crystal  case  theory  remark  result
amorphous InGaO_x (In/Ga = 1/2)  O atom (neighbours Ga at 1.82 Å (which has 4 O), Ga at 1.89 Å (5 O), Ga at 1.99 Å (5 O); 2.56 Å from the defect) at interstitial H (charge -1; as H on metal; nearest metals Ga at 1.5 Å, Ga at 2.5 Å, Ga at 3.0 Å, Ga at 3.1 Å and Ga at 3.3 Å)  HSE06 on r2SCAN geometries  such values missed their lab check; a learned potential made the glass; usually not the lowest form at this charge  quadrupole coupling C_Q of ¹⁷O 4.49 MHz; field-gradient asymmetry η 0.30
reaction Ru(CH3)Cp(CO)2* → Ru(cyclo[CCHCHCHCH])(CH3)(CO)2* + H* on Ru(0001) precovered with 7.5 NH per nm²  simulation cell of 1.59 nm² in the surface plane  harmonic transition-state theory on RPBE//rev-vdW-DF2  the layer has a lower arrangement that the search missed; may be too fast, as any rise to the separated fragments isn't counted  log10 of the reaction probability per collision from the gas (300 °C, if the layer doesn't block it) -17.4
aqueous OH⁻ etching of the Si-O bond of Si(OH)3-OH  +1 explicit H2O, [etchant] = 1 M, associative route  PBE0-D3(BJ)/SMD//B3LYP-D4  this method missed its lab check; with so few waters the barrier may be far off  Gibbs energy barrier at 25 °C (largest rise from the reactants or any minimum reached first) 53.0 kJ/mol; log10 of the Eyring rate per bond in s⁻¹ (25 °C, 1 mol/L of etchant) 3.5
amorphous InZnO_x (In/Zn = 1/1)  O atom (neighbours Zn at 1.88 Å (which has 4 O), In at 2.01 Å (4 O), In at 2.15 Å (6 O); 2.73 Å from the defect) at an O vacancy holding two H (charge 0; as two H on metals; the missing O was bonded to 3 In and 1 Zn; nearest metals Zn at 1.9 Å, In at 2.1 Å, In at 2.2 Å, In at 2.8 Å and In at 3.0 Å)  DFT-r2SCAN  such values missed their lab check; a learned potential made the glass  quadrupole coupling C_Q of ¹⁷O 5.15 MHz; field-gradient asymmetry η 0.35